Calculated properties

wurtzite AlN(0001) capacitor with short-circuited Pt(111) electrodes, 8 cation planes thick, fcc Pt strained to fit the film, abrupt single-domain model, with 2/3 N added for each outermost cation at its top interface, polarized toward the top interface
functional: r2SCAN+rVV10
remark: not checked against measurements; an electrode reconstructed; an electrode reconstructed in the reference capacitor; includes any change in the interface's reconstruction
energy change on adding nitrogen to the stoichiometric interface from N₂ at 0 K, no correction applied: 0.86 eV per N added

HfZrO4 (space group Pc), La on Zr's site next to Ta on Hf's site, polar orthorhombic phase, Hf and Zr in alternate (001) planes, charge -1, spin 1/2, about C1 symmetry, nucleus: Ta with 7 O at 1.93 to 2.30 Å, part of the defect and with the most spin
functional: HSE06
remark: transition-metal guests' couplings missed their lab check; much of the isotropic part may be the PAW potential's error; the PAW potential made test molecules' isotropic parts too large; the orbital term is left out, and may be large; the isotropic part lacks core polarization; in a test radical the isotropic part was over 25% off the all-electron value
¹⁸¹Ta principal hyperfine constant of smallest magnitude: -394 MHz
principal ¹⁸¹Ta HFCC (second largest in magnitude): -401 MHz
¹⁸¹Ta hyperfine tensor principal value of largest magnitude: -619 MHz

ZnEt2 adsorbed on bare 4H-SiC(11-20), coverage 0.93 × 10¹⁴ cm⁻², molecular state
functional: HSE06-D3//r2SCAN+rVV10
remark: the same calculation in r2SCAN+rVV10 missed its lab check; at best metastable, as a reacted form is lower in r2SCAN+rVV10
E_ads (negative for stable adsorption): -3.27 eV

clean (110) surface of InP, surface In atom (bonded to 3 P, and to Cl of the adsorbate; 0.5 Å below the adsorbate-free surface's top heavy atom) beside intact adsorbed SiMe3Cl, adsorption density 0.68 nm⁻²
functional: HSE06 ΔSCF on r2SCAN+rVV10 geometries
remark: its lab check passed, but had no case like this
ΔE_B(In 3d5/2) relative to the substrate line: 0.26 eV

otherwise H-passivated (110) surface of Si, band of the bend of H bonded to two Si (one mode per cell) at the reacting site after the step SiH2CH3* → SiH* + CH4(g) (at two bonded surface atoms (Si-SiH2CH3 and Si-H)), A_cell = 1.3 nm²
functional: rev-vdW-DF2
remark: not checked against measurements; the product may have lower forms
IR intensity per cell with the field normal to the surface: 1.5 km/mol

gas-phase oxidative addition TaHCp2 + CH4 → TaH2(CH3)Cp2
functional: ωB97M-V//ωB97X-D3(BJ)
remark: this method missed its lab check on activation energies; strong spin-orbit coupling is left out
activation enthalpy at 298 K relative to the separated reactants on the singlet surface: 32.9 kJ/mol

monoclinic ZrO₂, titanium–magnesium complex (Ti_{Zr}–Mg_{Zr}), charge -1, spin 1/2, about C1 symmetry, nucleus: Zr with 7 O at 2.03 to 2.26 Å, 2.21 Å from the atom with the most spin
functional: r2SCAN on HSE06 geometries
remark: this charge is never the stable one; the isotropic part lacks core polarization; in a test radical the isotropic part was over 25% off the all-electron value
⁹¹Zr dipolar hyperfine term T (A∥ = a_iso + 2T): 0.56 MHz

a-GeS₂, one Xe atom, at the minimum-energy site of one simulation cell, centre 3.71 Å from the closest atom of the guest-free glass, closest contact Xe···S = 3.74 Å
functional: rev-vdW-DF2 on r2SCAN+rVV10 geometries
remark: not checked against measurements; a learned potential made the glass
E_sol (vs. free gas, < 0 if bound): -0.44 eV

amorphous multicomponent oxide with In, Ga and Zn cations in a mole ratio of 1:4:1, O atom (bonded to 3 Ga; 3.69 Å from the defect) at an O vacancy holding two H (charge 0; as two H on metals; the missing O was bonded to 1 In, 1 Ga and 1 Zn; nearest metals Zn at 2.1 Å, Ga at 2.2 Å, In at 2.6 Å, Ga at 2.8 Å and Zn at 3.1 Å)
functional: r2SCAN
remark: not checked against measurements; a learned potential made the glass; with the core hole its sign may differ
initial-state O 1s core-level binding energy shift relative to the O average in the defect-free film: -0.05 eV
defect-induced initial-state shift in the O 1s binding energy of the same atom: -0.02 eV

amorphous Ga₂O₃, Ga atom (bonded to 4 O at 1.80 to 1.86 Å), no defects, quench #5
functional: r2SCAN with semicore states
remark: such values missed their lab check; a learned potential made the glass
C_Q(⁷¹Ga): 13.7 MHz

adsorbate-free Ta (110) facet, Si atom (in ClSi; bonded to Cl, and to 4 Ta of the surface) of reacted Si2Cl6 (split into ClSi (on Ta), 5 × Cl (on Ta) and Si (on Ta)), adsorption density 0.81 nm⁻²
functional: r2SCAN+rVV10
remark: other products may be lower
bonded Si–Cl distance: 2.07 angstrom
shortest Si–Ta bond length to the surface: 2.49 angstrom
Si-Ta bond length to surface (max): 2.84 angstrom
vertical position with respect to the top non-H surface atom prior to adsorption: 1.8 angstrom

an O vacancy in amorphous Ga-Zn oxide (Ga:Zn = 5:1), mean over sites
functional: r2SCAN
remark: a learned potential made the glass; not checked against measurements; the RPA puts such levels lower in energy
transition level (0/+2) below E_c: 0.21 eV
(+2/0) charge transition level below the conduction band minimum, after any downhill hop in each charge state: 0.16 eV

monoclinic HfO₂ (space group P2₁/c, monoclinic), aluminum–aluminum complex (Al_{Hf}–Al_{Hf}), total magnetization (μB): 1 for q = -1, 0 for q = -2, metastable minimum for q = -1
functional: HISS
remark: one charge is never the lowest (negative U); this method missed its lab check
double acceptor level (-2/-1) above E_v: 1.56 eV
double acceptor level (-2/-1) below E_c: 5.01 eV

amorphous multicomponent oxide with In, Ga and Zn cations in a mole ratio of 5:1:3, O atom (neighbours Ga at 1.87 Å (which has 4 O), Zn at 1.96 Å (4 O), Zn at 2.04 Å (5 O), Zn at 2.08 Å (4 O)), defect-free, melt-quenched sample 5, broadened by 1 eV, energy scale aligned to the experimental peak of ZnO
functional: r2SCAN with a full core hole
remark: such values missed their lab check; a learned potential made the glass
oxygen K-edge XAS onset (0.25 Mb cross-section threshold): 532.70 eV
intensity-weighted mean energy of the O K-edge absorption (528–548 eV): 538.67 eV
1st peak energy in O K-XANES (of 2 peaks): 535.1 eV
position of the 2nd of 2 oxygen K-edge absorption peaks: 545.2 eV

unpassivated WC(0001) terminated by W, etch step CHF3(g) → CHF2 (on 3 W) + F (on 3 W) (CHF3 breaking its C-F bond), A = 0.88 nm² per surface cell
functional: rev-vdW-DF2//r2SCAN+rVV10
remark: not checked against measurements
activation energy from the adsorbed state: 1.15 eV
E_TS − E_separated reactants: 0.99 eV
activation barrier in the reverse direction: 2.67 eV
overall activation energy, taken as the largest climb from any state to a later one: 1.15 eV

C diffusion along the Σ7 (21-30)[0001] symmetric tilt grain boundary in hcp Ru
functional: PBEsol
remark: the same calculation in r2SCAN missed its lab check
Q ∥ [0001] (incl. any defect formation): 0.79 eV
Q ∥ [45̄10] (incl. any defect formation): 1.94 eV
minimum activation energy over directions, referenced to bulk diffusion: -0.79 eV
difference between grain-boundary and bulk activation energies plus segregation energy (lowest-barrier direction): -2.10 eV

MgO (space group Fm3̄m, cubic), titanium–nitrogen complex (Ti_{Mg}–N_{O}), charge -1, spin 1, about C2 symmetry, nucleus: O with 5 Mg at 2.02 to 2.14 Å and 1 Ti at 2.20 Å, 2.2 Å from the atom with the most spin, mean of 2 alike
functional: r2SCAN on HSE06 geometries
remark: in a test radical the isotropic part was over 25% off the all-electron value
¹⁷O A_iso: -2.33 MHz
A_dip(¹⁷O) (A∥ = A_iso + 2A_dip): 1.27 MHz

non-crystalline In-Zn oxide of metal composition In:Zn = 5:1, O atom (bonded to 4 In; 3.25 Å from the defect) at interstitial H (charge -1; as a hydroxyl; nearest metals Zn at 2.5 Å, Zn at 2.7 Å, In at 2.8 Å, In at 2.8 Å and In at 2.9 Å)
functional: HSE06 on r2SCAN geometries
remark: such values missed their lab check; a learned potential made the glass; it may ionize in a larger cell; metals trap two of the electrons, and in HSE06 such forms are almost never as stable as charge +1
¹⁷O quadrupole coupling constant (C_Q): 2.69 MHz

homogeneous gas reaction RuOF₄ + N₂H₄ → Ru(NH₂NH)(OH)F₄ (addition route)
functional: ωB97X-D3(BJ)
remark: spin-contaminated
d(H–N) of the broken bond in the product: 4.27 angstrom
Mayer bond index for the cleaved H-N bond in the product: 0.00
newly formed Ru–N bond distance in the product: 2.03 angstrom
Mayer bond index for the Ru-N bond formed in the product: 0.68
newly formed H–O bond distance in the product: 0.97 angstrom
Mayer bond index for the H-O bond formed in the product: 0.93

clean GaP(110) surface, reaction Te(C2H5)2(g) → TeC2H5* + C2H5* (dissociative adsorption; TeC2H5 goes to the Ga atom and C2H5 to the P atom) at two bonded surface atoms (bare Ga and bare P), lateral cell size 1.25 nm²
functional: r2SCAN+rVV10
TS bond length of the new Te-Ga bond: 2.72 angstrom
TS bond length of the new C-P bond: 2.61 angstrom
TS bond length of the scissile Te-C bond: 3.01 angstrom
lower limit on ν_i of the TS imaginary mode: 267 cm^-1

Ru(0001)/a-SiO₂/Ru(0001) stack with 1.1 extra O atoms per nm², O atom (bonded to 1 Nb at 1.80 Å and 1 Ru at 2.05 Å with an angle of 98°; bonded to the added Nb; 2.1 Å into the amorphous SiO2 from the electrode's outer plane) at Nb on Si's site (2.5 Å into the amorphous SiO2 from the electrode's outer plane) in a stack
functional: PBEsol ΔSCF on r2SCAN geometries
remark: atoms' shifts narrowly missed their lab check; one small model of the interface; the shift's zero is unsure by a few tenths of an eV
O 1s XPS peak shift toward higher binding energy relative to the mean line of defect-free a-SiO₂ at 3–5.5 Å from the metal: -2.02 eV
frozen-orbital (initial-state) contribution to the O 1s BE shift relative to the mean line of defect-free amorphous SiO₂ at 3–5.5 Å from the metal: 0.31 eV
final-state relaxation contribution to the O 1s BE shift relative to the average for atoms 3 to 5.5 Å from the metal in pristine amorphous SiO₂: -2.33 eV

VC (space group Fm-3m), F trapped at a vacancy of V, F next to 5 V and 10 C, host C displaced off the lattice sites
functional: r2SCAN
remark: not checked against measurements; run without spin, though r2SCAN would give the crystal moments; the lone vacancy reconstructs, with host C displaced off the lattice sites
binding energy of interstitial fluorine to the vacancy excluding ZPE (positive for attraction): 3.47 eV
E_bind(F_i–vacancy) incl. ZPE (attraction positive): 3.47 eV

CoCl₂(101̄4) with a single CoCl₂ unit added, ligand transfer Cl* + Hacac → acac* + HCl, which hands acac to the added Co atom (originally bonded to 4 Cl), A = 1.49 nm² per surface cell
functional: transition-state theory on rev-vdW-DF2//r2SCAN+rVV10
remark: r2SCAN+rVV10 missed its lab check on barriers; a higher saddle may lie on the way
base-10 logarithm of the forward rate per unoccupied site in s⁻¹, from the gas at 1 Torr, 250 °C: 3.8
base-10 logarithm of the forward rate per unoccupied site in s⁻¹, from the gas at 1 Torr, 350 °C: 3.1
log10 k (k in s⁻¹) at 150 °C, starting from the adsorbed state: 4.2
log10 k (k in s⁻¹) at 250 °C, starting from the adsorbed state: 5.8
log10 k (k in s⁻¹) at 350 °C, starting from the adsorbed state: 6.8

bare rutile SnO2(110), ordered monolayer of the phosphonic acid C6H2F5O3P (R-PO(OH)2 → RPO3H* + H*, R = pentafluorophenyl, H* on a surface anion)
functional: rev-vdW-DF2
remark: this kind of calculation missed its lab check; sensitive to the slab's thickness; at one density or more, protons moved, so the layer isn't quite the equation's product
molecular areal density of lowest energy per molecule (candidates 1.86, 2.33 and 3.11): 1.86 molecules/nm²